First-principles data

Within DFT-PBEsol, NaAlSe2 (I-42d) is found to have an electron effective mass m* of 0.21 m0. HfZr4N5 (I4/mmm) (+2.25% biaxial strain in the (110) plane, other dimensions held) was studied in PET-OMat-S (machine-learned potential), where its strain energy Es equals 21.17 meV per atom and its average in-plane stress (tensile positive) equals 11.80 GPa. YScCO (P63mc, hexagonal) (fixed YAlCO cell) was studied in DFT-HSE06, where its computed Eg equals 2.6 eV. Within SOGGA, RuB (P-6m2, hexagonal) is found to have a computed Eg of 0.0 eV.